DFT results

r²SCAN+rVV10 run on SiO2(101) (α-cristobalite, 4.9 single silanols/nm²), band of the antisymmetric deformation of SiH3 bonded to O (2 modes per cell) at the reacting site after the step Hf-O-H* + SiH3(NiPr2) → Hf-O-SiH3* + HNiPr2 (earlier: HfCl4 binds at O-H and loses Cl as HCl, then H2O replaces the grafted group's Cl with OH, releasing HCl (three times)), lateral cell size 1.6 nm² (remark: such values missed their lab check in r2SCAN+rVV10; the product may have lower forms) finished: harmonic wavenumber (intensity-weighted mean) = 963 cm-1, harmonic wavenumber with D in place of H = 697 cm-1
r²SCAN+rVV10 run on clean Si(111)-2×2 with adatoms, band of the bend of SiH bonded to four Si (2 modes per cell) at the reacting site after the step SnH4(g) → SnH3* + H* (at an adatom and the nearest rest atom (bare Si and bare Si)), lateral cell size 1.5 nm² (remark: the product may have lower forms) finished: harmonic wavenumber (intensity-weighted mean) = 574 cm-1, harmonic wavenumber with D in place of H = 421 cm-1